Simulation summary

Mn₂Co₃Ga(101̄3) surface (P3̄m1) by DFT (r2SCAN) → surface formation energy 2.31 J m⁻²
NiRuSb₆(100) surface (Pn3̄), no spin by DFT (r2SCAN) → surface formation energy 0.81 J m⁻²